Simulation summary

Q: What does r²SCAN give for Y₂MgIn₃ (Fmmm)?
A: The electric field gradient Vzz at Mg is 1.65 ×10²¹ V/m², the EFG asymmetry parameter η at the Mg site is 0.05, the Mg quadrupolar coupling constant CQ (absolute value) is 7.95 MHz and the max. NQR freq. (Mg) is 2.38 MHz.

Task: estimate the r²SCAN result for La₃Al₂Ge₂ (Immm).
Answer: logarithmic volume derivative of the magnetic moment 0.12 and bulk modulus under hydrostatic loading 65.8 GPa

Q: What does r2SCAN+U give for RbUMoO₆ (Imma)?
A: The U local moment is 0.13 Bohr magnetons and the Mo local moment is 0.51 Bohr magnetons.

Q: What does r²SCAN give for YAg₄Au (F-43m)?
A: The bare conduction-electron plasma energy Ep is 3.85 eV, the lowest-energy plasmon is 9.23 eV, the plasmonic FOM (−Re ε/Im ε) at 633 nm is 0.26, the αs (opaque sample) is 36 %, the visible light transmittance of a 10 nm film is 28 % and the mean ε2 over 800–2500 nm (interband only, no Drude term) is 42.

Task: estimate the r2SCAN+rVV10 result for RbInP₂Se₇ (C2).
Answer: valence-band separation Ev1 − Ev2 0.27 eV

Task: estimate the r²SCAN result for Pt₈SiB₂ (C2/m).
Answer: density of states at the Fermi energy 0.34 per eV per atom

Task: estimate the r²SCAN result for Pt₅Si (C2/m).
Answer: mean atomic volume 15.2 A^3/atom

Q: What does r²SCAN give for SrAgScSe₃ (Pnma)?
A: The hole effective mass along [010] is 0.30 m_0, the c-axis hole effective mass is 1.3 m_0 and the hole effective mass along the a axis is 1.8 m_0.

Task: estimate the r²SCAN result for BaHo₂ZnO₅ (Pnma).
Answer: electric field gradient Vzz at Ba 11.4 ×10²¹ V/m², EFG asymmetry parameter η at the Ba site 0.11, Ba quadrupolar coupling constant CQ (absolute value) 65.2 MHz, max. NQR freq. (Ba) 32.7 MHz, electric field gradient Vzz at Zn 4.67 ×10²¹ V/m² and EFG asymmetry parameter η at the Zn site 0.11

Task: estimate the r2SCAN+rVV10 result for C₁₄H₁₆O (P-1).
Answer: theoretical smallest direct band-gap energy Eg,dir 3.27 eV

Task: estimate the r²SCAN result for Y₅MgGa₄ (P4/mmm).
Answer: shortest Y–Ga bond length 3.06 Å and shortest Y–Mg bond length 3.26 Å

Q: What does r²SCAN give for SrGeIrO₆ (P-31c)?
A: The average volume of strontium atoms by Bader partitioning is 17.6 Å^3, the average volume of germanium atoms by Bader partitioning is 6.2 Å^3, the average volume of iridium atoms by Bader partitioning is 10.8 Å^3 and the average volume of oxygen atoms by Bader partitioning is 14.4 Å^3.

Task: estimate the r²SCAN result for La₃Fe₂B₂N₃ (I4/mmm).
Answer: ΔHf -1.01 eV per atom

Q: What does r²SCAN give for YSc₂Au₂ (P4/mbm)?
A: The bare conduction-electron plasma energy Ep is 2.49 eV, the lowest principal unscreened plasma frequency is 2.26 eV, the lowest-energy plasmon is 11.32 eV, the plasmonic FOM (−Re ε/Im ε) at 633 nm is 0.53, the αs (opaque sample) is 39 % and the visible light transmittance of a 10 nm film is 35 %.

Q: What does r2SCAN+U+rVV10 give for Tl2AgMnBr5 (Cmc21)?
A: The average volume of thallium atoms by Bader partitioning is 30.2 Å^3, the average volume of silver atoms by Bader partitioning is 22.6 Å^3, the average volume of manganese atoms by Bader partitioning is 12.9 Å^3 and the average volume of bromine atoms by Bader partitioning is 33.3 Å^3.

Q: What does HSE give for FeSb(PO4)2 (P21/m)?
A: The theoretical bandgap energy is 2.92 eV.

Q: What does r²SCAN give for CrMnRu₄ (Amm2)?
A: The shortest Mn–Ru bond length is 2.61 Å, the shortest Cr–Ru bond length is 2.62 Å and the Ru–Ru nearest-neighbor distance is 2.62 Å.

Q: What does r²SCAN give for Ca₂Pt₂Al₃Sn (Cm)?
A: The B0 is 72 GPa.

Task: estimate the r²SCAN result for La₄InSnN (Cmcm).
Answer: number of electrons in occupied 5d states per La atom 1.8, normalized first moment of the occupied La 5d projected density of states about EF -1.91 eV, number of electrons in occupied 4f states per La atom 0.2, normalized first moment of the occupied La 4f projected density of states about EF -1.78 eV, number of electrons in occupied 5s states per In atom 1.2 and normalized first moment of the occupied In 5s projected density of states about EF -5.18 eV

Task: estimate the r2SCAN+rVV10 result for LaY2In3Te6 (C2/m).
Answer: hull distance 53 meV atom⁻¹, atomization energy per atom 4.16 eV per atom, ρ 5.75 g/cm3 and ΔEf with SOC -1.155 eV per atom

Task: estimate the r²SCAN result for TaCrCo (Imma).
Answer: Bader partial charge averaged over Ta sites 0.82 e, Bader partial charge averaged over Cr sites 0.03 e and Bader partial charge averaged over Co sites -0.85 e

Task: estimate the r²SCAN result for Th₃Al₂ (P4/mbm).
Answer: L* 86, CIELAB a* 0.00, b* coordinate in CIELAB colour space -2 and chroma C* 2

Q: What does r²SCAN give for AgHg3F7 (C2/m)?
A: The electron effective mass along [010] is 0.35 m_0, the me* (17° from a*) is 0.38 m_0 and the electron effective mass along a direction 17° from [001] is 0.42 m_0.

Q: What does r²SCAN give for TiPd₂Au (Pmmn)?
A: The ε2^inter(3 eV) is 31 and the ε2^inter(5 eV) is 6.4.